Computed values

Task: estimate the PBEsol result for migration of the Mg_Be–V_Be pair in α-BeO (path: the lowest for long-range travel within one plane, charge -2) (remark: a rival form or path lies close; not checked against measurements).
Answer: activation volume for migration (positive when the barrier increases with pressure) -0.3 Å³, rate of change of the diffusion barrier with equibiaxial tensile strain in the (001) plane 33 meV/%, min. dE_m/dε over orientations (uniaxial stress ∥ [100], tensile ε > 0) -18 meV/% and max. dE_m/dε over orientations (uniaxial stress ∥ [100], tensile ε > 0) 73 meV/%